Simulation summary

Crystal & Space group & System & Functional & Remark & Lowest resonant phonon-scattering frequency, sharp or broad, from the scattering phase shifts [THz] \\
\hline
4H-SiC & P63mc & Fe on C's site, 4H polytype, quasi-cubic (k) C site, neutral, Fe relaxed off the site, like an interstitial beside a vacancy & HSE06 (partly with r²SCAN force constants) + T-matrix & not checked against measurements; from a small supercell, whose images affect the defect strongly & 4.4 \\
BN & #216 & Zr incorporated on the B sublattice (Zr_{B}), zero net charge, N↑ − N↓ = 1 & HSE06 (partly with r²SCAN force constants) + T-matrix & not checked against measurements; leaves out scattering by the defect's spin or reorientation; from a small supercell, whose images affect the defect strongly; the force constants are rough & 3.5 \\
ZnInGaO4 & R3m & Li on Ga's site, ordered model, charge -2 & HSE06 (partly with r²SCAN force constants) + T-matrix & not checked against measurements; the defect's scattering is probably a little low; a charged defect's resonance can depend on the cell's size; the real, disordered material conducts heat much less well & 2.4 \\